formula & symmetry & system & theory & nearest-neighbour distance dNN of As (neighbour: Ge), charge 0 [Å] & off-center distance of the As dopant, charge state 0 [Å] & nearest-neighbour distance dNN of As (neighbour: Ge), charge -1 [Å] & off-center distance of the As dopant, charge state -1 [Å] \\
\hline
Ge4SSe3 & P-1 & point defect As_S, an ordered alloy & HSE06 & 2.50 & 0.26 & 2.53 & 0.19 \\